First-principles data

We ran HSE06 on BiLa3S3 in C2/m, no. 12 and found that its computed band gap is 1.33 eV. When WMoAgCs3O8 in P3m1, no. 156 is calculated with r2SCAN, the energy of formation is -2.08 eV per atom. When Ga5In2As7 in R3m, no. 160 is calculated with LDA (remark: doubtful: it includes the strain energy of another functional's geometry), the energy of formation is -0.27 eV per atom. We ran PBEsol on InSc2N3 in I4/mmm, no. 139 (at 20 GPa) (remark: without LO-TO splitting) and found that its top optical phonon is 627 cm⁻¹. When scandium triiodide in R-3, no. 148 (-3% biaxial strain in the (0001) plane) is calculated with HSE06+D3, the computed smallest direct gap is 3.237 eV, the energy relative to the unstrained cell is 9.316 meV/atom and the mean in-plane stress, positive in tension is -1.294 GPa. When InAlAsSb in Pmm2 (at 0.5 GPa) is calculated with r2SCAN, the longest distance from Al to its first shell of neighbours is 2.648 Å and the change in volume is -0.859 %. When Ga2Ni2NbTa in P-4m2, no. 115 is calculated with LDA, the volume is 14.9 Å³ per atom. We ran PBEsol+DMFT on Ni2RuW in I-4m2, no. 119 and found that its largest lasting moment of a d shell in the paramagnet is 0.110 μB, its largest instantaneous moment of a d shell is 1.508 μB and its mass enhancement of the quasiparticles is 1.297.